Calculated properties

polar orthorhombic (Pca21) ZrO2 with Gd on 3.12% of the cation sites, Ga on 3.12% of the cation sites and compensating vacancies on 1.56% of the O sites, stress-free, one quasi-random Zr30GdGaO63 cell, single domain, axis 1 the long one and 3 along the polarization as counted from fluorite
functional: DFT (LDA)
remark: not checked against measurements
elastic modulus C44: 72 GPa
elastic modulus C55: 72 GPa
elastic modulus C66: 112 GPa

gas-phase dissociation NMe2 → NMe + CH3, parent molecule: dimethylaminyl radical
functional: r2SCAN-D4//ωB97X-D3(BJ)
remark: not checked against measurements
bond dissociation energy D_0: 2.87 eV

magnesium aluminate spinel, Cl(i) defect, Δμ_i = 0 for all elements, relative to the elemental phases
functional: rev-vdW-DF2 with HSE06 band edges
remark: a lower state may be missing; not converged with the cell's size; not checked against measurements
E_form (E_F at midgap): 6.17 eV
most stable charge state with the Fermi level at midgap: 1 e

conversion of surface-bound Al(CH3)2 and MoO2Br2 into surface-bound Al(CH3)2Br and MoO2Br on Mo(321)
functional: rev-vdW-DF2
remark: this method puts whole depositions too far uphill
ΔE_r (each adsorbed species calculated separately): 0.06 eV

silicon, Pt(i) defect, charge 0, atom: Si with 4 Si at 2.31 to 2.52 Å and 1 Pt at 2.40 Å, 2.4 Å from the defect
functional: HSE06 ΔSCF on r2SCAN geometries
remark: such values missed their lab check; one k-point can split like atoms by about 0.3 eV; the frozen core may make Si's shifts 10 to 20% too large
Si 2p core-electron binding energy shift (ΔCEBE) relative to the pristine lattice: 0.09 eV

wurtzite-structure AlN containing 25 at.% magnesium and 12.5 at.% tantalum relative to total cations, (0001) layer, +1% biaxial strain, one quasi-random Al30Mg12Ta6N48 structure, lowest polarization-inversion path found with no constraint on the path, 48 formula units
functional: r2SCAN+rVV10
average volume per cation in the transition-state structure: 23.21 Å3
saddle-point c/a ratio: 1.562
calculated band gap E_g (at the transition state): 2.01 eV

silicon carbide (P63mc), 4H, uniaxial tensile stress along [10-11]
functional: DFT-r2SCAN
stiffness of the softest long-wavelength acoustic mode at a tensile strain of 17.5%: 55.0 GPa

amorphous In-Ga-Zn oxide (In:Ga:Zn = 2:1:1), O atom (neighbours Ga at 1.86 Å (which has 4 O), Zn at 2.04 Å (5 O), In at 2.18 Å (6 O), In at 2.46 Å (6 O)), defect-free, quenched sample 7
functional: LAK ΔSCF on r2SCAN geometries
remark: not checked against measurements; a learned potential made the glass
O 1s BE shift vs. mean O BE of the defect-free film: -0.34 eV

amorphous SiO2 after drying, with exposed, strained Si and a free OH coverage of 1.4 per nm², reaction Hf(NEtMe)4 → Hf(NEtMe)3* + NEtMe* (with further changes of bonds, opening one of the surface's Si-O bonds; Hf(NEtMe)4 = tetrakis(ethylmethylamido)hafnium), lateral cell area: 1.45 nm²
functional: rev-vdW-DF2//r2SCAN+rVV10
remark: not checked against measurements; one patch of a glass that a learned potential made; other bonds change too; the slab has a lower form
reaction energy before product desorption, relative to the separated reactants, with the surface annealed: -5.46 eV

Gd-doped wurtzite Ga0.75Sc0.25N with Gd on 16.7% of cation sites, σ = 0, single SQS configuration, Ga28Sc12Gd8N48
functional: r2SCAN+rVV10
remark: not checked against measurements
v_L along c at constant D: 6.25 km s⁻¹

oxygen vacancy (V_O) in a-InGaZnO4, number of atoms: 168, sample index: 8
functional: HSE06 + transition-state theory with r2SCAN prefactors
remark: a learned potential made the glass; not checked against measurements; corrected for the glass's own relaxation; a lower path may be missing
log D (base 10, D in cm²/s) for the +2 charge state at 100 °C: -20.2
log D (base 10, D in cm²/s) for the +2 charge state at 200 °C: -16.2
log D (base 10, D in cm²/s) for the +2 charge state at 300 °C: -13.6
log D (base 10, D in cm²/s) for the +2 charge state at 400 °C: -11.8

aqueous cleavage of the Ge-O bond of Ge(OH)3-OSi(OH)3 (a cluster model of SiGe's oxide) by H2O2 (keeping its O-O bond), associative pathway, 3 additional explicit waters, etchant concentration 1 mol/L
functional: LC-ωPBE-D3(BJ)/SMD//B3LYP-D4
remark: this method missed its lab check
ΔG_PC relative to isolated reactants (T = 25 °C): 44.0 kJ/mol

amorphous multicomponent oxide with In, Ga and Zn cations in a mole ratio of 3:1:1, O atom (bonded to 2 In and 1 Zn; 3.22 Å from the defect) at an O vacancy holding two H (charge 0; as two H on metals; the missing O was bonded to 3 In; nearest metals In at 2.0 Å, In at 2.2 Å, In at 2.5 Å, Zn at 2.6 Å and In at 3.6 Å)
functional: DFT-r2SCAN
remark: such values missed their lab check; a learned potential made the glass
¹⁷O quadrupolar coupling constant C_Q: -4.71 MHz
asymmetry parameter of the nuclear quadrupole interaction: 0.75

gaseous 1-methylcyclopentadiene (MeCpH), C atom (bonded to 3 H and C), free gas-phase molecule
functional: HSE06 ΔSCF on r2SCAN+rVV10 geometries
C 1s binding energy (referenced to the vacuum level, calibrated to one measured line): 290.73 eV
ΔBE(C 1s) vs. gas-phase CH4 (reference C bonded to 4 H): -0.12 eV

Bi adatom on a freestanding 1T-phase SnSe2 monolayer
functional: r2SCAN+rVV10
remark: a shallow level, mostly set by the cell's size; depends on the cell's size; such values missed their lab check
(+1/0) donor level above the valence band: 0.77 eV
(+1/0) donor level below the conduction band: 0.33 eV
position of the +1/0 defect transition level relative to E_vac: -5.56 eV

amorphous HfO2 with 6.7 OH/nm², reaction O-H* + Ru(tmm)(CO)3 → O-Ru(CO)3(tmm·H)* (Ru(tmm)(CO)3 = tricarbonyl(trimethylenemethane)ruthenium) at a full inhibitor layer of bis(dimethylamino)dimethylsilane (bound by SiMe2(NMe2)2 + H* → SiC4H12N* + C2H7N; 1.7 per nm²), less one molecule per cell,, lateral cell area: 1.19 nm²
functional: rev-vdW-DF2//r2SCAN+rVV10
remark: not checked against measurements; one patch of a glass that a learned potential made
E_TS relative to the separated reactants: 0.84 eV
activation barrier from the adsorbed state: 1.59 eV
ΔE‡ shift of the TS level by the inhibitor (inhibited − uninhibited, best site on each): 0.31 eV
ΔE_rxn (separated reactants → adsorbed products): -0.24 eV

step CuH* + H* ⟶ H2* + Cu* on the Cu(111) slab
functional: harmonic transition-state theory on r2SCAN+rVV10//rev-vdW-DF2
remark: the same calculation in rev-vdW-DF2 missed its lab check on barriers
common logarithm of the rate constant of the forward reaction in s⁻¹ per site, at 200 °C and unit coverages: 4.7
common logarithm of the rate constant of the forward reaction in s⁻¹ per site, at 300 °C and unit coverages: 6.3
common logarithm of the rate constant of the forward reaction in s⁻¹ per site, at 400 °C and unit coverages: 7.4
log₁₀(k_−1/s⁻¹), reverse step, per site with θ = 1 for each reacting adsorbate, T = 300 °C: 7.0

one Ni atom on free-standing monolayer 1H-WSe2 with a vacancy of one W and three of its Se neighbours (cut from the upper face)
functional: RPBE on r2SCAN+rVV10 geometries
remark: the same calculation in r2SCAN+rVV10 missed its lab check
E_ads at the most favorable site, referenced to the isolated atom, positive for binding: 4.42 eV
energy at the most stable site relative to an adatom on the pristine sheet: -2.41 eV

amorphous multicomponent oxide with In, Ga and Zn cations in a mole ratio of 3:2:1, O atom (bonded to 2 Ga and 2 Zn at 1.83 to 2.16 Å), sample 1, generated by quenching, no defect introduced
functional: DFT-r2SCAN
remark: such values missed their lab check; a learned potential made the glass
¹⁷O quadrupolar coupling constant C_Q: -3.12 MHz
asymmetry parameter of the nuclear quadrupole interaction: 0.28

surface reaction BH2_ads → BH_ads + H_ads on single-crystal Co(0001)
functional: r2SCAN+rVV10//rev-vdW-DF2
remark: not checked against measurements
ΔE_r (each adsorbed species calculated separately): -0.01 eV

amorphous multicomponent oxide with In, Ga and Zn cations in a mole ratio of 2:1:2, interstitial H (charge 0; as H on metal; nearest metals Zn at 1.7 Å, In at 2.0 Å, Zn at 3.1 Å, In at 3.2 Å and Ga at 3.3 Å)
functional: DFT-r2SCAN
remark: not checked against measurements; a learned potential made the glass; the structure isn't a minimum in HSE06; this form is never the stable one in HSE06
overall ESR hyperfine broadening from In, Ga and H nuclei (standard deviation σ): 21.4 mT
residual In, Ga and H hyperfine-induced ESR width without the dominant nucleus (SD of the full spectrum about its centre): 16.6 mT
spin participation ratio (as a fraction of a cell of about 160 atoms): 0.054

N on O's site in amorphous In-Ga-Zn oxide (In:Ga:Zn = 3:1:2), at an O site originally bonded to In at 2.07 Å, In at 2.13 Å, In at 2.15 Å
functional: DFT-HSE06
remark: a learned potential made the glass; not checked against measurements, and a related check on crystals missed; a single hole may be bound too weakly; one site in one model
(0/−1) acceptor level below the conduction band: -0.38 eV
(0/−1) acceptor level above the valence band: 2.69 eV

the gas-phase dissociative electron attachment e⁻ + Mo(OAc)3 → Mo(OAc)2⁻ + OAc
functional: ωB97M-V//ωB97X-D3(BJ)
remark: not checked against measurements; a ground state's spin is unsure
0 K thermochemical threshold energy: 4.05 eV

amorphous multicomponent oxide with In, Ga and Zn cations in a mole ratio of 4:2:3, O atom (bonded to 4 In at 2.10 to 2.46 Å), sample 2, generated by quenching, no defect introduced
functional: DFT-r2SCAN
remark: such values missed their lab check; a learned potential made the glass
¹⁷O quadrupolar coupling constant C_Q: 3.30 MHz
asymmetry parameter of the nuclear quadrupole interaction: 0.13

rhombohedral molybdenum disulfide, Zr(Mo) defect
functional: DFT-HSE06
remark: less sure for a partly filled d or f shell
(−1/−2) double acceptor level above the valence band: 0.54 eV
(−1/−2) double acceptor level below the conduction band: 0.79 eV

gas-phase reaction SbH2(OMe) → SbH2 + OMe
functional: CCSD(T)//PBE0-D3(BJ)
remark: not checked against measurements
bond dissociation enthalpy at 298 K: 271.3 kJ/mol

the Rh adatom on Rh/Si-terminated MnP-type RhSi(010), ideal cut
functional: DFT-PBEsol
remark: not checked against measurements
E_form^eff (T = 300 °C, vs. bulk crystal at exact stoichiometry): 0.34 eV

SnTa3 (Pm-3n), crystal structure from r2SCAN
functional: r2SCAN + Boltzmann transport with a constant mean free path
remark: not checked against measurements
relative resistivity change in a transverse magnetic field (orbital effect, averaged over three axes, B times mean free path of 100 T nm): 1.5 %
relative resistivity change in a transverse magnetic field (orbital effect, averaged over three axes, B times mean free path of 1000 T nm): 47 %
orbital contribution to the longitudinal magnetoresistance at Bλ = 100 T nm, averaged over x, y and z: 0.58 %
orbital contribution to the longitudinal magnetoresistance at Bλ = 1000 T nm, averaged over x, y and z: 12 %

gaseous TaHF2, name: difluorohydridotantalum
functional: r2SCAN-D4//ωB97X-D3(BJ)
remark: not checked against measurements
first VDE of the corresponding monoanion: 0.81 eV

wet-etch step in which aqueous OH⁻ breaks the SiF-Si dimer backbond of the H-capped Si9 cage cut from Si(100), associative pathway, 3 additional explicit waters, etchant concentration 1 mol/L
functional: ωB97M-V/C-PCM//B3LYP-D4
remark: this method missed its lab check
maximum Gibbs energy rise from the reactants or any minimum to a later transition state at 25 °C: 41.8 kJ/mol
decadic logarithm of the Eyring–Polanyi rate per bond in s⁻¹ at 25 °C with etchant at 1 mol dm⁻³: 5.5

the gas-phase ion-pair formation e⁻ + AlMe(nPr) → Al(nPr)⁺ + CH3⁻ + e⁻
functional: B2GP-PLYP-D3(BJ)//ωB97X-D3(BJ)
remark: not checked against measurements
0 K thermochemical threshold energy: 9.19 eV

indium phosphide, Bi(In) defect
functional: G₀W₀@r2SCAN + r2SCAN+rVV10 relaxation energies
remark: spin-orbit coupling matters here, and is left out; not converged with the cell's size; not checked against measurements
(+1/0) donor level above the valence band: 0.80 eV